AlSb(110)/rhombohedral GeTe(112̄0) / r²SCAN+rVV10 / interface separation energy 0.98 J m⁻² / minimum interfacial distance 2.67 angstrom / interfacial dipole -0.06 eV
CuCrO₂(11̄02)/PbBrF(001) / r²SCAN+rVV10 / interface separation energy 0.41 J m⁻² / minimum interfacial distance 2.88 angstrom / interfacial dipole 0.39 eV
TiC(100)/In(110) / r²SCAN+rVV10 / interface separation energy 1.24 J m⁻² / minimum interfacial distance 2.35 angstrom / work function difference (TiC minus In) 0.46 eV
TlI(010)/cubic ZnS(110) / r²SCAN+rVV10 / interface separation energy 0.34 J m⁻² / minimum interfacial distance 2.85 angstrom / interfacial dipole -0.87 eV